First-principles data

CsCrSe2 (R-3m)
functional: DFT-LDA
ΔHf: -0.82 eV atom⁻¹

Ti8PdAuZn2 (I4/mmm)
functional: HSE
remark: doubtful: it includes the strain energy of another functional's geometry
ΔHf: -0.31 eV atom⁻¹

CaCdMn8As4 (P2/m)
functional: HSE
remark: doubtful: it includes the strain energy of another functional's geometry
ΔHf: -0.19 eV atom⁻¹

CuAsSe4 (I-4)
functional: PET-OMAD-S (machine-learned potential)
ΔHf: 0.12 eV atom⁻¹

NbAu4 (I4/mmm)
functional: GGA-PBEsol
ΔHf: -0.11 eV atom⁻¹

Pd2AsTe3 (P-3m1)
functional: PET-OMat-S (machine-learned potential)
ΔHf: -0.26 eV atom⁻¹

Zr2IrNiGe4 (Pm)
functional: MS0
remark: doubtful: it includes the strain energy of another functional's geometry
ΔHf: -0.50 eV atom⁻¹

Ru2Rh2Cu2AlGa (P4mm)
functional: r²SCAN
ΔHf: -0.22 eV atom⁻¹

Ca2SnTe3 (P-3m1)
functional: SCAN
remark: doubtful: it includes the strain energy of another functional's geometry
ΔHf: -1.26 eV atom⁻¹

Ba3Pd2Zn2 (Immm)
functional: DFT-LDA
remark: doubtful: it includes the strain energy of another functional's geometry
ΔHf: -0.37 eV atom⁻¹

V2Cr4C3N3 (P3m1)
functional: PET-OMat-S (machine-learned potential)
ΔHf: -0.49 eV atom⁻¹

Cs3SbBr6 (Fm-3m)
functional: DFT-LDA
remark: doubtful: it includes the strain energy of another functional's geometry
ΔHf: -1.54 eV atom⁻¹